Calculated properties

Q: What does HSE give for a neutral antimony-on-tin antisite defect (SbSn) (6-fold site) in triclinic Ni₃Sn₂Sb₂ (P1) (35-atom cell)?
A: The DOS within ~0.4 eV of EF is 0.327 states/eV per atom.

Task: estimate the HSE result for Ga substituting for In in AuInSn (F-43m) (1 in 8) (remark: doubtful).
Answer: DOS within ~0.4 eV of EF 0.263 states/eV per atom

Q: What does r2SCAN+SOC give for Au substituting for Ru in L12 NbRu3 (Pm-3m) (1 in 24)?
A: The DOS within ~0.4 eV of EF is 0.987 states/eV per atom.

Q: What does GGA-PBEsol give for a titanium-on-bismuth substitution (TiBi) in tetragonal FeBi₂O₆ (P4₂/mnm) (1 in 8)?
A: The DOS within ~0.4 eV of EF is 0.382 states/eV per atom, the spin polarization near the Fermi level is -19.47 %, the total spin magnetic moment of the cell is 8.629 Bohr magnetons and the maximum atom-resolved spin moment is 1.891 Bohr magnetons.

Q: What does TM give for monoclinic Ag₃In (C2/m)?
A: The DOS within ~0.4 eV of EF is 0.308 states/eV per atom.

Task: estimate the r²SCAN result for Pt2Pd9Ag (P4/mmm).
Answer: DOS within ~0.4 eV of EF 1.469 states/eV per atom

Task: estimate the GGA-PBEsol result for a neutral gallium-on-rhodium antisite defect (GaRh) in triclinic Rh₂Ga₅ (P1̄) (28-atom cell).
Answer: DOS within ~0.4 eV of EF 0.290 states/eV per atom

Task: estimate the vdW-DF-cx result for tetragonal La₂Pt₄AlGe₃ (P4̄m2).
Answer: DOS within ~0.4 eV of EF 0.557 states/eV per atom

Q: What does r²SCAN give for tetragonal Y₂CuAl₇ (P4mm)?
A: The DOS within ~0.4 eV of EF is 0.350 states/eV per atom.

Q: What does MS-B86bl give for LaNiGe (P4/nmm)?
A: The DOS within ~0.4 eV of EF is 0.781 states/eV per atom.

Q: What does HISS give for tetragonal TaTi₅Fe₂ (P4̄m2) (remark: doubtful: it relaxed to a cell whose proportions differ from the given one's by over 8%)?
A: The DOS within ~0.4 eV of EF is 0.804 states/eV per atom and the alloy formation enthalpy from the Pm3̄n parent compounds Ta₃Fe and Ti₃Fe is -40.3 meV atom⁻¹.

Q: What does GGA-PBEsol give for a neutral rhodium-on-magnesium antisite defect (RhMg) in tetragonal MgMnRh₂ (P4/mmm) (32-atom cell)?
A: The DOS within ~0.4 eV of EF is 0.839 states/eV per atom, the total spin magnetic moment of the cell is 0.000 Bohr magnetons and the maximum atom-resolved spin moment is 3.433 Bohr magnetons.

Q: What does HSE06+D3(BJ) give for La substituting for Ta (site 2 of 2) in 1T'-TaTe2 (C2/m) (11.1% La) (remark: doubtful: the cells may differ in a second way, such as a distortion that only some of them made, so their differences needn't come from the stated change)?
A: The DOS within ~0.4 eV of EF is 0.321 states/eV per atom.

Q: What does HSE give for CdHgS2 (P4/mmm)?
A: The DOS within ~0.4 eV of EF is 0.152 states/eV per atom.

Q: What does r2SCAN+rVV10 give for gersdorffite-P213 (nickel arsenic sulfide)?
A: The DOS within ~0.4 eV of EF is 0.496 states/eV per atom.

Q: What does rVV10 give for Fe substituting for Ti in ZrTiSeTe3 (Pm) (12.5% Fe)?
A: The DOS within ~0.4 eV of EF is 0.476 states/eV per atom, the spin polarization near the Fermi level is -8.31 %, the total spin magnetic moment of the cell is 1.175 Bohr magnetons and the maximum atom-resolved spin moment is 1.654 Bohr magnetons.

Task: estimate the GGA-PBEsol result for a neutral palladium vacancy (VPd) in tetragonal Sc₃RuPd₂ (P4/mmm) (24-atom cell).
Answer: DOS within ~0.4 eV of EF 0.545 states/eV per atom

Q: What does LDA (VWN) give for hexagonal Ta₃ZnC₂ (P6₃/mmc)?
A: The DOS within ~0.4 eV of EF is 0.398 states/eV per atom.

Q: What does MVS give for a neutral Ni vacancy in V2NiAu (P4/mmm) (32-atom cell)?
A: The DOS within ~0.4 eV of EF is 1.052 states/eV per atom.

Task: estimate the LAK result for Bi substituting for Pb in ScPd2Pb (Fm-3m) (25% Bi).
Answer: DOS within ~0.4 eV of EF 0.423 states/eV per atom

Q: What does HSE give for a lead-on-indium substitution (PbIn) (site 1 of 5) in monoclinic Cu₁₁In₉ (P2/m) (1 in 18)?
A: The DOS within ~0.4 eV of EF is 0.219 states/eV per atom.

Task: estimate the GGA-PBEsol result for a neutral carbon-on-arsenic antisite defect (CAs) in trigonal TiNbCAs (P3̄m1) (32-atom cell).
Answer: DOS within ~0.4 eV of EF 0.332 states/eV per atom

Task: estimate the v2-sregTM result for a neutral silicon vacancy (VSi) (3-fold site) in triclinic Sc₃Si₅ (P1) (32-atom cell).
Answer: DOS within ~0.4 eV of EF 0.395 states/eV per atom

Task: estimate the GGA-PBEsol result for a neutral platinum vacancy (VPt) (next to 10 Cu and 2 Pt) in triclinic Pt₃Cu₇ (P1̄) (30-atom cell).
Answer: DOS within ~0.4 eV of EF 0.475 states/eV per atom